Simulation summary

Ru2Si3 (Pbcn) / r2SCAN / mean Ru Bader volume 16.8 Å^3 / mean Si Bader volume 11.6 Å^3
Au<sub>6</sub>ZnSn (C2/m) / r2SCAN / mean Au Bader volume 19.6 Å^3 / mean Zn Bader volume 12.0 Å^3 / mean Sn Bader volume 17.4 Å^3
YAgSi2 (Cmcm) / r2SCAN / mean Y Bader volume 16.0 Å^3 / mean Ag Bader volume 18.8 Å^3 / mean Si Bader volume 20.0 Å^3
Ca<sub>4</sub>Pt<sub>3</sub>Cu (Pmm2) / r2SCAN / mean Ca Bader volume 14.3 Å^3 / mean Pt Bader volume 33.4 Å^3 / mean Cu Bader volume 26.2 Å^3
SrNiGe2 (Cmcm) / r2SCAN / mean Sr Bader volume 18.0 Å^3 / mean Ni Bader volume 15.7 Å^3 / mean Ge Bader volume 22.6 Å^3
Ti<sub>4</sub>AlC<sub>2</sub>Sb (P-6m2) / r2SCAN / mean Ti Bader volume 9.9 Å^3 / mean Al Bader volume 23.3 Å^3 / mean C Bader volume 13.6 Å^3 / mean Sb Bader volume 25.0 Å^3
ThHSI (R3m) / r2SCAN+rVV10 / mean Th Bader volume 20.2 Å^3 / mean H Bader volume 7.4 Å^3 / mean S Bader volume 31.5 Å^3 / mean I Bader volume 41.0 Å^3
MgCu9Sb2 (R-3m) / r2SCAN / mean Mg Bader volume 6.4 Å^3 / mean Cu Bader volume 13.7 Å^3 / mean Sb Bader volume 23.0 Å^3
Pt2TaGa (P63/mmc) / r2SCAN / mean Pt Bader volume 19.7 Å^3 / mean Ta Bader volume 13.8 Å^3 / mean Ga Bader volume 12.0 Å^3
KPbNpCl6 (P-31c) / r2SCAN+U / mean K Bader volume 22.8 Å^3 / mean Pb Bader volume 24.6 Å^3 / mean Np Bader volume 21.3 Å^3 / mean Cl Bader volume 37.6 Å^3
Sc<sub>5</sub>Ir<sub>4</sub>Ga (P4/mmm) / r2SCAN / mean Sc Bader volume 9.9 Å^3 / mean Ir Bader volume 24.4 Å^3 / mean Ga Bader volume 22.9 Å^3
Mn<sub>3</sub>Fe<sub>2</sub>Sn(PO<sub>4</sub>)<sub>6</sub> (P1) / r2SCAN+U / mean Mn Bader volume 7.3 Å^3 / mean Fe Bader volume 11.2 Å^3 / mean Sn Bader volume 9.6 Å^3 / mean P Bader volume 2.8 Å^3 / mean O Bader volume 15.1 Å^3